Calculated properties

the interface between ErZn12 and GaN(10-10) was studied in r²SCAN with HSE06 band edges (remark: this method failed its lab check; 4f levels left out), where its n-type barrier height equals 1.20 eV and its p-type barrier height equals 1.95 eV.
a crystalline Hf3MoC4/a-Al2O3 stack, with 4.5 interfacial O atoms per nm² was studied in r2SCAN meta-GGA (remark: a learned potential made the glass), where its work function of the metal surface exposed by separating the interface equals 4.816 eV.
Within r²SCAN+rVV10, Pt3Sn(111) on CdF2(111) (fluorite structure) is found to have an interfacial distance of 2.32 Å.
Within r²SCAN+rVV10, the cubic LaAlO3(110)/ZrN(100) interface (remark: carriers leaked into the film; this method missed its lab check) is found to have an out-of-plane high-frequency dielectric constant of the film of 4.48.
the La10Si8O3(10-10)/K(110) interface was studied in r²SCAN+rVV10, where its interfacial work of separation equals 0.71 J/m^2, its closest atomic contact across the interface equals 3.41 Å and its work function difference (La10Si8O3 minus K) equals 0.59 eV.
the interface between Ta2Co and 4H-SiC(000-1) was studied in r²SCAN with HSE06 band edges (remark: this method failed its lab check), where its n-type barrier height equals 1.33 eV and its p-type barrier height equals 1.81 eV.
Within r²SCAN+rVV10 with HSE06 band edges, NbFeSb(100) covered by PrCd(100) (remark: this method failed a lab check: a barrier's change between two metals on one substrate; 4f levels left out) is found to have an n-type barrier height of 0.40 eV and a p-type barrier height of 0.86 eV.
Within r²SCAN+rVV10 with HSE06 band edges, P42/m PdS(001) on I4/mmm PbF4(001) is found to have a hole barrier from PdS into PbF4 of 2.82 eV and an electron barrier from PbF4 into PdS of -0.05 eV.
Within HSE06 + SOC, the InP/InAsP (18.75% P) heterojunction on a (001) InP substrate is found to have an electron barrier from InP into InAs0.8125P0.1875 of -0.383 eV, a hole barrier from InP into InAs0.8125P0.1875 of -0.491 eV, a calculated E_g(InP) of 1.384 eV and a calculated E_g(InAs0.8125P0.1875) of 0.511 eV.
Within r²SCAN+rVV10 with HSE06 band edges, an InP(100)/BaTe3(001) stack is found to have a hole barrier from InP into BaTe3 of 0.06 eV and an electron barrier from BaTe3 into InP of 0.06 eV.
Within dielectric-dependent PBE0, a-Nb0.9Ga0.1O2.4 deposited on GaN (remark: a learned potential made the glass) is found to have a calculated forbidden gap width of the dielectric of 5.409 eV.
Within r²SCAN+rVV10, the BaAgP(0001)/SnSe2(0001) interface is found to have an interfacial work of separation of 0.87 J/m^2, a closest atomic contact across the interface of 3.12 Å and an interface dipole barrier of -3.66 eV.
the Ta(100)/Ba2ZnBi2(010) interface was studied in r²SCAN+rVV10, where its closest atomic contact across the interface equals 2.95 Å and its interface dipole barrier equals 1.45 eV.
the RuB2(001)/GdTaO4(11-1) interface was studied in r²SCAN+rVV10 (remark: this method failed a lab check: work of separation), where its interfacial work of separation equals 1.24 J/m^2.
Within r²SCAN+rVV10, the NdOBr(001)/rhombohedral CuAlO2(01-12) interface is found to have an interfacial work of separation of 0.33 J/m^2, a closest atomic contact across the interface of 3.05 Å and an interface dipole barrier of -0.51 eV.
Within r²SCAN with HSE06 band edges, a Zr3Sr/a-HfO2 stack (remark: a learned potential made the glass; doubtful) is found to have a p-type barrier height of 4.651 eV.
an IrV/a-Al2O3 stack was studied in r2SCAN meta-GGA (remark: a learned potential made the glass), where its work function of the metal surface exposed by separating the interface equals 4.197 eV and its unrelaxed interfacial separation energy per unit area equals 2.494 J/m^2.
the Si(110)/SiC2N4(110) interface was studied in r²SCAN+rVV10, where its interfacial work of separation equals 0.88 J/m^2, its closest atomic contact across the interface equals 1.85 Å and its interface dipole barrier equals 0.61 eV.
P21/c Pb2O3(10-1) on Fm-3m Na2Se(110) was studied in r²SCAN+rVV10, where its interfacial work of separation equals 0.74 J/m^2, its closest atomic contact across the interface equals 1.86 Å and its interface dipole barrier equals 0.98 eV.
the interface between IrSn2 and Ge(001) was studied in r²SCAN with HSE06 band edges (remark: this method failed its lab check), where its n-type barrier height equals 0.81 eV and its p-type barrier height equals -0.16 eV.
the NiCl2(0001)/Nd2O2S(0001) interface was studied in r²SCAN+rVV10, where its interfacial work of separation equals 0.27 J/m^2, its closest atomic contact across the interface equals 3.23 Å and its interface dipole barrier equals -0.06 eV.
Within r2SCAN meta-GGA, the interface between Rh2Ge and CdSe(000-1) is found to have a specific interfacial energy of 0.96 J/m^2.
Within r2SCAN meta-GGA, Hf2Si on Si(001), with segregated Se is found to have a specific interfacial energy of 0.94 J/m^2.
Within r2SCAN meta-GGA, a largely disordered Hf3Ir/a-ZrO2 stack, with 4.5 interfacial O atoms per nm² (remark: a learned potential made the glass; this method failed its lab check) is found to have a metal gate effective work function of 3.541 eV.
the Si(100)/SrMoO4(001) interface was studied in r²SCAN+rVV10, where its interfacial work of separation equals 0.89 J/m^2, its closest atomic contact across the interface equals 1.76 Å and its interface dipole barrier equals 1.68 eV.
Within r²SCAN+rVV10, the WSi2(110)/rhombohedral Ga2O3(0001) interface is found to have a closest atomic contact across the interface of 1.76 Å and an interface dipole barrier of -0.25 eV.
Within r²SCAN+rVV10, the YB4(001)/Y2Ti2O7(100) interface (remark: this method failed a lab check: work of separation) is found to have an interfacial work of separation of 2.40 J/m^2.
substitutional Pt on the Pd site at the Pd(001)/GaAs(001) interface (at a coverage of 1.56 × 10¹⁴ atoms cm⁻²) was studied in r2SCAN meta-GGA (remark: an idealized interface; this method failed its lab check on Si and Ge), where its Schottky barrier height for electrons equals 0.56 eV and its SBH for holes equals 0.40 eV.
the TiW(100) [bcc (100)]/CaTe(100) interface was studied in r²SCAN+rVV10 (remark: this method failed a lab check: work of separation), where its interfacial work of separation equals 1.34 J/m^2.
Within r²SCAN with HSE06 band edges, the interface between Zr2Pd and ZnO(0001) (remark: this method failed its lab check) is found to have an n-type barrier height of -0.42 eV and a p-type barrier height of 2.92 eV.
Within r²SCAN+rVV10 with HSE06 band edges, a vertical PtSTe/HfSSe heterostructure of monolayers (remark: this method failed a lab check: barrier for holes) is found to have a hole barrier from HfSSe into PtSTe of -1.090 eV.
Within r²SCAN+rVV10 with HSE06 band edges, Ni(111)/LaInO3(100) (orthorhombic perovskite type) is found to have an n-type barrier height of 1.64 eV.